BiInO4 (Cmmm, orthorhombic); LDA; calculated widest gap near the Fermi level: 1.107 eV
ordered Pb4SnSe2.5Te2.5 (P1, triclinic); HISS; calculated widest gap near the Fermi level: 0.744 eV; calculated gap between filled and empty levels: 0.744 eV